Computed values

ZnHfN2 (P6_3mc) by HSE06 hybrid DFT => calculated minimum direct band gap 3.76 eV
LaPCl (P21/c) by HSE06 hybrid DFT => calculated minimum direct band gap 1.88 eV
Na3LuBr6 (P-31c) by GGA-PBE => calculated minimum direct band gap 4.42 eV
ArSi2O4 (F-43m) by r2SCAN meta-GGA => calculated minimum direct band gap 6.67 eV
K2TlCl3 (Cmmm) by HSE06 hybrid DFT => calculated minimum direct band gap 4.98 eV
CaCu2S2 (P-3m1) by HSE06 hybrid DFT => calculated minimum direct band gap 2.38 eV, mass per unit volume 4.39 g/cm^3, signed distance to the hull of all other phases (positive above) -7 meV atom⁻¹
Ba2(SeO3)(SeO4) (P21/c) by r2SCANh => calculated minimum direct band gap 5.36 eV, mass per unit volume 4.88 g/cm^3, signed distance to the hull of all other phases (positive above) 14 meV atom⁻¹
FeF3 (Immm) by PBE+U => calculated minimum direct band gap 3.06 eV
Rb2Ba2W3O12 (C2) by HSE06 hybrid DFT => calculated minimum direct band gap 6.11 eV
ordered Mg0.2Cd0.8Te0.2Se0.8 (I-4) by HSE06 hybrid DFT => calculated minimum direct band gap 1.84 eV
AgOCN (P2_1/m) by HSE06 hybrid DFT => calculated minimum direct band gap 4.67 eV
Tl2CuMnFeS4 (P4_222) by r2SCAN+rVV10 => calculated minimum direct band gap 1.05 eV
YZnPSe (P6_3mc) by HSE06 hybrid DFT => calculated minimum direct band gap 2.67 eV
LaHSe (P6_3/mmc) by GGA-PBE => calculated minimum direct band gap 2.07 eV
BaCrRuH6 (P42/mmc) by r2SCAN meta-GGA => calculated minimum direct band gap 0.21 eV
In4Sb3P (Pmm2) by HSE06 hybrid DFT => calculated minimum direct band gap 0.27 eV
HgTi2N2Cl4 (Pc) by HSE06 hybrid DFT => calculated minimum direct band gap 1.58 eV
NaDyS2 (R-3m) by HSE06 hybrid DFT (remark: 4f levels left out) => calculated minimum direct band gap 3.98 eV
stibivanite (VSb2O5) (C2/c) by r2SCAN+U => calculated minimum direct band gap 2.43 eV
tetragonal TlS (I4/mcm) by r2SCAN+rVV10 => calculated minimum direct band gap 1.18 eV; vs observed: TlS (TlS II, α-NaFeO2 type, R-3m): optical gap = 1.0 eV (298 K, metastable high-pressure phase, measured at ambient pressure; approximate, ±0.1 eV, optical absorption)
Rb2TaO2N (Cmcm) by HSEsol => calculated minimum direct band gap 3.79 eV, mass per unit volume 5.93 g/cm^3, signed distance to the hull of all other phases (positive above) 54 meV atom⁻¹
RbAuSe (Pmma) by HSE06 hybrid DFT => calculated minimum direct band gap 2.07 eV
CsNiO2 (P-1) by r2SCAN+U => calculated minimum direct band gap 1.75 eV
rock-salt ScN (Fm-3m) by HSE06 hybrid DFT => calculated minimum direct band gap 2.01 eV; vs observed: smallest direct gap = 2.1 eV (rock-salt)